Computed values

r²SCAN run on Hf2CSe (P63/mmc), (0001) surface finished: work function φ = 5.09 eV